DFT results

rhodium aluminum germanide (Rh2Al2Ge) (No. 12) | r2SCAN meta-GGA | cell volume per atom 15.3 Å³/atom
Ta2Ru intermetallic (No. 139), (001) facet, 9.7 Å thick film | HISS+SOC | density of states N(E) averaged over approximately EF ± 0.2 eV 0.774 states/eV per atom
FeMnCo2Ni8 intermetallic (No. 162) | r2SCAN meta-GGA | formation energy -0.04 eV atom⁻¹
SrCaY4S8 (R3m), neutral Sr-on-Y antisite (6-fold site), 28-atom cell | GGA-PBEsol | total spin moment ms of the cell 0.933 μB | largest on-site spin moment 0.128 μB